Calculated properties

When CaLu2O4 (calcium lutetium oxide) [Fd-3m] (gap: HSE06, wavelength: 589, thickness: 500) is calculated with an independent-particle absorption spectrum (r2SCAN, shifted to HSE06's gap), the calculated absorption onset relative to the band gap is 0.10 eV, the variation of the optical absorption onset with polarisation is 0.00 eV, the absorption coefficient at 589 nm is 0.00 per μm, the photovoltaic efficiency limit for an absorber thickness of 500 nm is 0.0 %, the RI at 589 nm is 1.89 and the double refraction for 589 nm light is 0.000. When LiSrSb (lithium strontium antimonide) [P6_3/mmc] (gap: HSE06, wavelength: 589, thickness: 500) is calculated with an independent-particle absorption spectrum (r2SCAN, shifted to HSE06's gap), the calculated absorption onset relative to the band gap is 0.46 eV, the variation of the optical absorption onset with polarisation is 0.53 eV, the absorption coefficient at 589 nm is 4.36 per μm, the photovoltaic efficiency limit for an absorber thickness of 500 nm is 18.0 %, the RI at 589 nm is 3.57 and the double refraction for 589 nm light is 0.394.